Simulation summary

[RPBE on r2SCAN geometries] Pd2Si (P-62m), interstitial Zn (remark: not checked against measurements): solution energy (against bulk Zn) = -0.09 eV
[RPBE on r2SCAN geometries] Os (P63/mmc), Cr on Os's site (remark: not checked against measurements): solution energy (against bulk Cr) = -0.21 eV
[optB86b-vdW on r2SCAN geometries] TaN (P-62m), Co on N's site (remark: not checked against measurements; may not be converged with the cell's size): solution energy (against bulk Co and N2) = 6.29 eV
[RPBE on r2SCAN geometries] Mo3Al (Pm-3n), W on Mo's site (remark: not checked against measurements): solution energy (against bulk W and bulk Mo) = 0.22 eV
[DFT-r2SCAN] titanium disilicide (Cmcm), molybdenum atom occupying a silicon lattice site (MoSi), the lowest of the inequivalent sites, rich limits set by the pure elements or spontaneous vacancies, ignoring other compounds (remark: not checked against measurements): solution energy (Ti-rich, Mo from bulk Mo) = 0.59 eV, solution energy (Si-rich, Mo from bulk Mo) = 1.30 eV
[PBEsol on rescaled r2SCAN geometries] rhodium monosilicide (Pnma), C bound to the Rh vacancy, C next to 4 Si and 1 Rh, host Si displaced off the lattice sites, including the vacancy's formation, C taken from diamond, removed Rh referred to the pure element (remark: not checked against measurements): solution energy (without zero-point energy) = 4.43 eV
[RPBE on r2SCAN geometries] TiTaN₂ (I4₁/amd), iron atom occupying a nitrogen lattice site (FeN), an ordered alloy (remark: not checked against measurements): solution energy (against bulk Fe and N2) = 4.63 eV
[DFT-r2SCAN] molybdenum mononitride (Pnma), B bound to the N vacancy, B next to 6 Mo, including the vacancy's formation, B taken from B2H6 with release of H2, removed N referred to the pure element (remark: not checked against measurements; the defect's cell may have distorted, which slightly raises its energy): solution energy (without zero-point energy) = 1.32 eV, solution energy (with zero-point energy) = 1.00 eV